aluminum nitride (AlN), Sc_Al–Sc_Al complex, charge 0, atom: N with 4 Al at 1.91 to 1.94 Å and 1 Sc at 2.88 Å, 2.9 Å from the defect by r2SCAN ΔSCF (remark: such values missed their lab check) → core-level N 1s binding-energy shift (relative to the perfect crystal) 0.29 eV, initial-state part of the N 1s shift (relative to the perfect crystal) 0.42 eV, final-state (screening) part of the N 1s shift (relative to the perfect crystal) -0.13 eV
gallium(III) nitride (GaN), B_Ga–Zn_Ga complex, charge -1, atom: N with 1 B at 1.59 Å, 2 Ga at 1.96 to 1.97 Å and 1 Zn at 2.08 Å, 1.6 Å from the defect by PBEsol ΔSCF on r2SCAN geometries (remark: such values missed their lab check) → core-level N 1s binding-energy shift (relative to the perfect crystal) -0.61 eV
amorphous InGaZnO4 with 6.9 OH per nm², N atom (in C11H24N3Zr; bonded to 2 C and Zr, and to Ga of the surface) of reacted ZrCp(NMe2)3 (turned into C11H24N3Zr (with H from the slab, on Ga and O)), coverage 0.86 per nm² by HSE06 ΔSCF on r2SCAN+rVV10 geometries (remark: not checked against measurements; one small patch, and a learned potential made the glass; the surface is metastable, as it has a lower form; other products may be lower) → core-level N 1s binding-energy shift (relative to N bonded to 2 C and Zr in gaseous ZrCp(NMe2)3, a mean over 3 such atoms) 1.01 eV
adsorbate-free Cu(111), N atom (bonded to 3 C and Al) of intact adsorbed AlH3(NMe3), 1.14 nm⁻² coverage by PBEsol ΔSCF on r2SCAN+rVV10 geometries (remark: not checked against measurements; at best metastable, as a reacted form is lower; the hole is probably overscreened in this small cell) → core-level N 1s binding-energy shift (relative to N bonded to 3 C and Al in gaseous AlH3(NMe3), after adding the adsorbate-free surface's work function) -0.32 eV
hydroxyl-covered monoclinic HfO₂(1̄11) with OH densities of 2.3 nm⁻² (terminal) and 2.3 nm⁻² (bridging), N atom (in C16H40N4Ta; bonded to H, 2 C and Ta; donating an H bond to O) of reacted Ta(NtBu)(NEt2)3 (turned into C16H40N4Ta (with H from the slab, on O)), 0.57 nm⁻² coverage by PBEsol ΔSCF on r2SCAN+rVV10 geometries (remark: not checked against measurements; other products may be lower) → core-level N 1s binding-energy shift (relative to N bonded to 2 C and Ta in gaseous Ta(NtBu)(NEt2)3) 1.48 eV
(111) face of TiN with a full O adlayer, one-third H-capped, occupying the positions of the missing next N layer, N atom (in C12H35HfN4; bonded to H, 2 C and Hf; donating an H bond to O; one of 3 alike) of reacted Hf(NEtMe)4 (turned into C12H35HfN4 (with H3 from the slab, on O)), 0.62 nm⁻² coverage by PBEsol ΔSCF on r2SCAN+rVV10 geometries (remark: not checked against measurements; an idealized termination; other products may be lower; the hole is probably overscreened in this small cell) → core-level N 1s binding-energy shift (relative to N bonded to 2 C and Hf in gaseous Hf(NEtMe)4, after adding the adsorbate-free surface's work function) 1.48 eV
h-boron nitride, B_N–Si_B complex, at the measured lattice, charge -1, atom: N with 2 B at 1.42 to 1.44 Å and 1 Si at 1.69 Å, 1.7 Å from the defect by r2SCAN ΔSCF (remark: such values missed their lab check) → core-level N 1s binding-energy shift (relative to the perfect crystal) -1.19 eV, initial-state part of the N 1s shift (relative to the perfect crystal) -1.01 eV, final-state (screening) part of the N 1s shift (relative to the perfect crystal) -0.18 eV
gaseous nitrosyl fluoride (FNO), N atom (bonded to O and F), isolated molecule by CCSD(T) with a fixed core hole on r2SCAN+rVV10 geometries (remark: less sure, as its T1 diagnostic is high) → core-level N 1s binding-energy shift (relative to N bonded to 3 H in gaseous NH3) 7.66 eV
clean MgO(100) surface, N atom (bonded to C and W) of intact adsorbed W(NtBu)2(NMe2)2, 0.57 nm⁻² coverage by PBEsol ΔSCF on r2SCAN+rVV10 geometries (remark: not checked against measurements; less sure, as electrons probably drifted into a level that the hole pulls down) → core-level N 1s binding-energy shift (relative to N bonded to C and W in gaseous W(NtBu)2(NMe2)2) -0.50 eV
clean c-TaN(100) with a distorted structure, N atom (bonded to 2 C and Hf, and to Ta of the surface; N-C 1.47 Å, N-Hf 2.29 Å, N-surface Ta 2.30 Å; one of 2 alike) of intact adsorbed Hf(NMe2)4, 0.65 nm⁻² coverage by RPBE ΔSCF on r2SCAN+rVV10 geometries (remark: not checked against measurements; the thin slab distorts; the surface is metastable, as it has a lower form; the slab is probably too thin, so it may be 0.4 eV off; the hole is probably overscreened in this small cell) → core-level N 1s binding-energy shift (relative to N bonded to 2 C and Hf in gaseous Hf(NMe2)4, after adding the adsorbate-free surface's work function) -0.52 eV
clean α-Al₂O₃(0001), N atom (in C6H16NSi; bonded to 2 C and Si, and to Al of the surface) of the adsorbed product of the step SiH3* → SiH2* + H* (earlier: SiH3(NiPr2) dissociates at its bond to NiPr2), 0.73 nm⁻² coverage by PBEsol ΔSCF on r2SCAN+rVV10 geometries (remark: not checked against measurements; the product may have lower forms) → core-level N 1s binding-energy shift (relative to N bonded to 2 C and Si in gaseous SiH3(NiPr2)) -0.60 eV
bare C54-TiSi2(001), N atom (in C9H17N2Zr; bonded to 2 C and Zr) of reacted ZrCp(NMe2)3 (split into C9H17N2Zr (on Si and Ti) and C2H6N (on Ti)), coverage 0.64 per nm² by r2SCAN ΔSCF on r2SCAN+rVV10 geometries (remark: not checked against measurements; the thin slab distorts; the surface is metastable, as it has a lower form; other products may be lower) → core-level N 1s binding-energy shift (relative to N bonded to 2 C and Zr in gaseous ZrCp(NMe2)3, a mean over 3 such atoms, after adding the adsorbate-free surface's work function) -1.20 eV, initial-state part of the N 1s shift (relative to N bonded to 2 C and Zr in gaseous ZrCp(NMe2)3, a mean over 3 such atoms, after adding the adsorbate-free surface's work function) 0.76 eV, final-state (screening) part of the N 1s shift (relative to N bonded to 2 C and Zr in gaseous ZrCp(NMe2)3, a mean over 3 such atoms, after adding the adsorbate-free surface's work function) -1.96 eV